Computed values

compound  case  theory  remark  initial-state Hf 4f binding-energy shift from the perfect crystal (one atom 2.9 Å from the defect's centre) [eV]  initial-state Hf 4f binding-energy shift from the perfect crystal (one atom 3.1 Å from the defect's centre) [eV]  initial-state Hf 4f binding-energy shift from the perfect crystal (one atom 4.1 Å from the defect's centre) [eV]
m-HfO2  In_Hf-H_i, charge 0  r2SCAN  such values missed their lab check, which had only other elements  0.10  0.19  0.03